Simulation summary

formula & system & theory & remark & result \\
\hline
the gas-phase reaction Cr(CO)5(NCMe) → Cr(CO)5 + MeCN & NCMe: acetonitrile & r2SCAN-D4//PBE0-D3(BJ) & this method missed its lab check & bond dissociation enthalpy, ΔH_298 133.3 kJ/mol \\
gas-phase reaction SiCpCl3 → SiCpCl2 + Cl & - & ωB97M(2)//PBE0-D3(BJ) & - & bond dissociation enthalpy, ΔH_298 467.1 kJ/mol \\
gas-phase reaction Hf(OMe)3(OSiMe3) → Hf(OMe)3 + OSiMe3 & - & ωB97M(2)//PBE0-D3(BJ) & not checked against measurements & bond dissociation enthalpy, ΔH_298 569.7 kJ/mol \\
gas-phase reaction Bi(vinyl)Cl2 → BiCl2 + vinyl & - & ωB97M(2)//PBE0-D3(BJ) & not checked against measurements & bond dissociation enthalpy, ΔH_298 241.4 kJ/mol \\
the gas-phase reaction VO(OiPr)3 → VO(OiPr)2 + OiPr & - & CCSD(T)//PBE0-D3(BJ) & not checked against measurements & bond dissociation enthalpy, ΔH_298 385.6 kJ/mol \\
gas-phase reaction SeBr → Se + Br & - & CCSD(T)//PBE0-D3(BJ) & - & bond dissociation enthalpy, ΔH_298 214.2 kJ/mol \\
gas-phase reaction ZnMe(OtBu) → Zn(OtBu) + Me & - & PBE0-D3(BJ) & the same calculation in ωB97M-V missed its lab check & bond dissociation enthalpy, ΔH_298 305.7 kJ/mol; entropy change of the reaction at 298 K and 1 bar 144 J/(mol K) \\
gas-phase reaction IrCp(CO)(PF3) → IrCp(PF3) + CO & - & ωB97M-V//PBE0-D3(BJ) & not checked against measurements & bond dissociation enthalpy, ΔH_298 279.6 kJ/mol; Gibbs free energy of reaction at 298 K and 1 bar 230 kJ/mol; Gibbs free energy of reaction at 500 K and 1 bar 195 kJ/mol; Gibbs free energy of reaction at 700 K and 1 bar 161 kJ/mol \\
gas-phase reaction InH2(OH) → InH(OH) + H & - & CCSD(T)//PBE0-D3(BJ) & not checked against measurements & bond dissociation enthalpy, ΔH_298 292.6 kJ/mol \\
gas-phase reaction BMe2(CH2SiMe3) → BMe2 + CH2SiMe3 & - & CCSD(T)//PBE0-D3(BJ) & not checked against measurements & bond dissociation enthalpy, ΔH_298 438.5 kJ/mol \\
gas-phase reaction Y(vinyl)3 → Y(vinyl)2 + vinyl & - & PBE0-D3(BJ) & not checked against measurements & bond dissociation enthalpy, ΔH_298 328.7 kJ/mol; entropy change of the reaction at 298 K and 1 bar 176 J/(mol K) \\
gas-phase reaction TeF2 → TeF + F & - & PBE0-D3(BJ) & spin-orbit coupling is treated only roughly & bond dissociation enthalpy, ΔH_298 349.3 kJ/mol; entropy change of the reaction at 298 K and 1 bar 119 J/(mol K) \\